[DFT (r2SCAN)] MoCo2Pt (space group P4/mmm): volume = 13 Å³/atom
[DFT-LDA] rhombohedral NaScAg₂Cl₆ (space group R3), pressure: 6 GPa (remark: doubtful): mean electron mass = 2.34 m_e
[rVV10] C4H6 (space group C2/m): energy of formation = 0.0 eV/atom
[DFT-LDA] monoclinic CuSF (space group C2/m): density of states within about 0.2 eV of the Fermi level = 0.411 states/eV per atom